Computed values

Task: estimate the hybrid DFT (HSE06) result for a Si vacancy near the interface of SiO2 on the polar faces of 4H-SiC (model 4) (3.8 Å deep in 4H-SiC from interface 2, SiO2 on the (000-1) C face, 4-fold C-coordinated site) (remark: one site in one model; the defect moves or rebonds away from this site; this method missed its lab check; includes rebonding).
Answer: E_vert(0 → -1) − E_V in 4H-SiC 2.96 eV, Franck-Condon shift in the final state of the 0 → -1 charge transition 0.89 eV, E_vert(-1 → 0) − E_V in 4H-SiC 1.03 eV, Franck-Condon shift in the final state of the -1 → 0 charge transition 1.04 eV and mass-weighted atomic displacement on charge capture or emission, ΔQ (0/-1) 9.6 amu^½ Å